Calculated properties

compound	space group	system	expt.	functional	remark	surface energy σ [J/m^2]
aluminum antimonide (AlSb)	F-43m	(1 1 0) face, 13.1 Å slab	-	r2SCAN	doubtful: it includes the strain energy of another functional's geometry	0.66
orthorhombic MgSiN2	Pna21	(100) surface, 13.3 Å film	-	CHGNet 0.3.0+D3(BJ) (machine-learned potential)	-	1.97
rock-salt TiC	Fm-3m	(001) surface, 8.6 Å film	TiC (Fm-3m): mean surface energy = 1.19 J/m² (face)	r2SCAN	-	1.82
PdPb4	Ccce	(110) surface, 8.8 Å film	-	PET-MAD-S 1.6 (machine-learned potential)	-	0.52
nickel monosilicide (NiSi)	Pmmn	(0 0 1) face, 18.7 Å slab	-	PBE	doubtful: it includes the strain energy of another functional's geometry	1.84
CdHgTe2	R3m	(11-20) surface, 9.2 Å film	-	CHGNet 0.3.0 (machine-learned potential)	-	0.05
SrCo₂P₂	I4/mmm	(1 0 1) face, 10.6 Å slab	-	PET-OMat-S (machine-learned potential)	-	1.05
LiC	Immm	(100) surface, 7.3 Å film	-	LAK	doubtful: it includes the strain energy of another functional's geometry	0.58
polar orthorhombic hafnia	Pca2₁	(1 0 0) face, 5.2 Å slab	-	RPBE	doubtful: it includes the strain energy of another functional's geometry	0.85
δ-titanium hydride	Fm-3m	(1 1 1) face, 17.9 Å slab	-	SevenNet-l3i5 (machine-learned potential)	-	0.84
CoCu	C2/m	(100) surface, 12.3 Å film	-	MEAM (force field)	-	1.41
Pd₂Ni₃	C2/m	(1 0 0) face, 7.3 Å slab	-	EAM (force field)	-	1.84
InGaAlN3	P3m1	(11-20) surface, 9.9 Å film	-	PBE+D3	doubtful: it includes the strain energy of another functional's geometry	1.65
NiAs-type CrSb	P63/mmc	(10-10) surface, 10.4 Å film	-	PBE	-	0.91
zinc-blende InP	F-43m	(110) surface, 16.9 Å film	surface energy = 0.86 J/m² ((110) face, fracture surface energy)	PET-MAD-S 1.6+D3(BJ) (machine-learned potential)	-	0.85
zinc blende gallium phosphide	-	(1 1 0) face, 7.8 Å slab	surface energy = 1.5 J/m² (single crystal, (110) face, indentation bend fracture)	WC	-	0.85